crystal & system & theory & remark & E$_{max}$(proposed path) − ΣE(separately adsorbed reactants) [eV] \\
\hline
AlH(CH$_3$)$_2$Cl* + TiCl$_3$* -> Al(CH$_3$)$_2$Cl* + TiHCl$_3$* on γ-TiAl(110) with Al termination & - & r2SCAN+rVV10//rev-vdW-DF2 & the same calculation in rev-vdW-DF2 missed its lab check; a bond is so stretched that an adsorbate may be little more than its pieces; the energy of spin polarization is rev-vdW-DF2's; the barrier may be far too high, as the path may not begin at the reactant's lowest pose; the path may not begin at the reactant's pose; no saddle, as the path falls straight to the products; the slab's lower magnetic state isn't used & 0.56 \\
elementary step RhF$_6$* + AlI$_3$* → RhF$_5$* + AlFI$_3$* on Al/Rh-terminated RhAl(110) & - & optB88-vdW//rev-vdW-DF2 & the same calculation in rev-vdW-DF2 missed its lab check; no saddle, as the path falls straight to the products; further bonds break past the saddle; the top lies below the separated reactants or products & -1.76 \\
surface reaction CoH* + H* = Co* + H$_2$* on the Co/Si-terminated (100) facet of CoSi & - & r2SCAN+rVV10//rev-vdW-DF2 & the same calculation in rev-vdW-DF2 missed its lab check; the energy of spin polarization is rev-vdW-DF2's; no saddle was found on the path; the slab's lower magnetic state isn't used & 0.38 \\
elementary step ScI$_2$* + H* → ScI* + HI* on Al/Sc-terminated Al$_3$Sc(111) & - & RPBE//rev-vdW-DF2 & no saddle, and the path may rise further; the top lies below the separated reactants or products & 2.44 \\
*Ta(NH$_2$)I$_2$ + *H → *Ta(NH$_2$)I + *HI step over N-terminated ε-phase TaN(10$\bar{1}$1) & - & rev-vdW-DF2 & this method missed its lab check; a much lower path may exist; no saddle, and the path may rise further & 2.91 \\
surface reaction TiI$_2$(ads) + H(ads) → TiI(ads) + HI(ads) on Si-terminated TiSi(210) (lattice parameters b < c < a) & - & RPBE//rev-vdW-DF2 & no saddle, and the path may rise further & 2.12 \\
the reaction HBr* + O* → OH* + Br* on Mo/N-terminated β-Mo2N(001) & - & optB88-vdW//rev-vdW-DF2 & the same calculation in rev-vdW-DF2 missed its lab check; no saddle, as the path falls straight to the products & 0.09 \\
the reaction ZnBr* + H* → Zn* + HBr* on W(110) & - & optB88-vdW//rev-vdW-DF2 & the same calculation in rev-vdW-DF2 missed its lab check; a lower path, on which other bonds change too, may exist; no saddle, and the path may rise further & 2.06 \\
reaction acac* + HI* → Hacac* + I* on Co(0001) & Hacac: acetylacetone (enol), acac: acetylacetonate & rev-vdW-DF2 & this method missed its lab check; no saddle, as the path falls straight to the products & 0.09 \\
surface reaction ZnCl(ads) + H(ads) → Zn(ads) + HCl(ads) on Ir(111) & - & rev-vdW-DF2 & this method missed its lab check; no saddle was found on the path & 1.37 \\
conversion of adsorbed MoO$_2$Br$_2$ and adsorbed hydrogen into adsorbed MoO$_2$Br and adsorbed HBr on Mo(111) & - & optB88-vdW//rev-vdW-DF2 & the same calculation in rev-vdW-DF2 missed its lab check; probably too high; no saddle, and the path may rise further & 2.33 \\
reaction Me-amd* + HI* → HMe-amd* + I* on Cu(111) & HMe-amd: N,N'-dimethylacetamidine, Me-amd: N,N'-dimethylacetamidinate & r2SCAN+rVV10//rev-vdW-DF2 & the same calculation in rev-vdW-DF2 missed its lab check; probably too high; no saddle, as the path falls straight to the products; the top lies below the separated reactants or products & -0.08 \\
formation of HI* and Si* from SiI* and H* on the Si-terminated IrSi (011) facet (axis convention b < a < c) & - & optB88-vdW//rev-vdW-DF2 & the same calculation in rev-vdW-DF2 missed its lab check; an adsorbate has partly split; no saddle, and the path may rise further & 1.26 \\
the reaction Al(CH3)3* + RuF5* → Al(CH3)3F* + RuF4* on Ru(0001) & - & rev-vdW-DF2 & this method missed its lab check; a lower path, on which other bonds change too, may exist; no saddle, as the path falls straight to the products; further bonds break past the saddle & 0.25 \\
the reaction PtF6* + SiI3* → PtF5* + SiFI3* on Si-terminated PtSi(011) (axes b < a < c) & - & optB88-vdW//rev-vdW-DF2 & the same calculation in rev-vdW-DF2 missed its lab check; a pose with a barely broken bond is lower; no saddle, as the path falls straight to the products; further bonds break past the saddle; the top lies below the separated reactants or products & -0.26 \\
the reaction RhCl3* + Al* → RhCl2* + AlCl* on Rh(111) & - & r2SCAN+rVV10//rev-vdW-DF2 & the same calculation in rev-vdW-DF2 missed its lab check; no saddle, as the path falls straight to the products; the slab's lower magnetic state isn't used; the top lies below the separated reactants or products & -0.03 \\